{"formula": "methylated a-SiO₂ (SiOCH model) with 2.8 Si-CH₃ and 1.4 OH per nm²", "case": "(benzene)(1,3-cyclohexadiene)ruthenium adsorbed on a full inhibitor layer of (dimethylamino)trimethylsilane (bound by SiMe3(NMe2) + H* → SiC3H9* + C2H7N; 0.7 per nm²), in-plane cell area 1.45 nm²", "xc": "optB88-vdW//r2SCAN+rVV10", "remark": "not checked against measurements; one patch of a glass that a learned potential made; the slab may have a lower form", "non-dissociative adsorption energy (negative if bound) [eV]": -0.83}
{"formula": "bare W(110)", "case": "AlCl3 adsorbed on a full inhibitor layer of butanethiol (bound by BuSH → C4H9* + S* + ½ H2; 2.7 per nm²), 1.48 nm² cell", "xc": "r2SCAN+rVV10", "remark": "not checked against measurements; the inhibitors move aside, over an unknown barrier", "non-dissociative adsorption energy (negative if bound) [eV]": -1.85}
{"formula": "non-crystalline Si₃N₄ with 4.3 surface NH₂ and 4.3 surface NH per square nanometer", "case": "HfCl4 adsorbed on a full inhibitor layer of benzoic acid (bound by PhCOOH + NH2* → C7H5O2* + NH3; 4.3 per nm²), in-plane cell area 1.16 nm²", "xc": "r2SCAN+rVV10", "remark": "not checked against measurements; one patch of a glass that a learned potential made; the slab has a lower form", "non-dissociative adsorption energy (negative if bound) [eV]": -0.41}
{"formula": "bare Ru(0001)", "case": "(1-ethyl-1,4-cyclohexadiene)(ethylbenzene)ruthenium adsorbed on a full inhibitor layer of ethanol (bound by EtOH → C2H5O* + ½ H2; 5.7 per nm²), less one molecule per cell,, 1.57 nm² cell", "xc": "optB88-vdW//r2SCAN+rVV10", "remark": "not checked against measurements; the inhibitors move aside, over an unknown barrier", "non-dissociative adsorption energy (negative if bound) [eV]": -0.87}